First-principles data

rhombohedral CsTlF₂ (R-3m, no. 166) / r2SCAN+rVV10 / crystal density: 6.63 g/cm3 / decomposition energy ΔEd (compound minus competing phases): 45 meV per atom / cohesive energy: 3.59 eV/atom
HgAl2S4 (I-4) / r2SCAN+D4 / crystal density: 4.06 g/cm3 / decomposition energy ΔEd (compound minus competing phases): -20 meV per atom; vs measured: density = 4.11 g/cm³ (tetragonal, chalcopyrite type, X-ray density)
PbMo6S8 (R-3) / r2SCAN / crystal density: 5.98 g/cm3 / decomposition energy ΔEd (compound minus competing phases): -14 meV per atom / cohesive energy: 4.81 eV/atom / D(EF): 0.50 per eV per atom; vs measured: density = 6.18 g/cm³ (Chevrel)
orthorhombic CaPbBr₄ (P2₁2₁2, no. 18) / rev-vdW-DF2 / crystal density: 4.55 g/cm3 / decomposition energy ΔEd (compound minus competing phases): 25 meV per atom
tetragonal CuInGe₂P₄ (I-42m, no. 121) / r2SCAN / crystal density: 4.50 g/cm3 / decomposition energy ΔEd (compound minus competing phases): 39 meV per atom / cohesive energy: 3.61 eV/atom
rhombohedral Li₂LaAl₄ (R-3m, no. 166) / PBEsol / crystal density: 3.16 g/cm3 / D(EF): 0.28 per eV per atom
orthorhombic bromine chloride (Cmcm, no. 63) / r2SCAN+rVV10 / crystal density: 3.41 g/cm3 / cohesive energy: 1.53 eV/atom
SrHg6Te (Cmcm) / r2SCAN+rVV10 / crystal density: 10.45 g/cm3 / cohesive energy: 1.56 eV/atom / D(EF): 0.19 per eV per atom
CsPdCl3 (Ibam) / r2SCAN+rVV10 / crystal density: 3.86 g/cm3 / decomposition energy ΔEd (compound minus competing phases): 48 meV per atom / cohesive energy: 3.22 eV/atom
tetragonal TlPb₄CuTe₅ (I-4, no. 82) / r2SCAN / crystal density: 7.86 g/cm3 / decomposition energy ΔEd (compound minus competing phases): 41 meV per atom / cohesive energy: 2.99 eV/atom
tetragonal NaPdP (P4/mmm, no. 123) / r2SCAN / crystal density: 4.61 g/cm3 / cohesive energy: 3.23 eV/atom / D(EF): 0.16 per eV per atom
hexagonal NaSnP (P6₃mc, no. 186) / rev-vdW-DF2 / crystal density: 3.74 g/cm3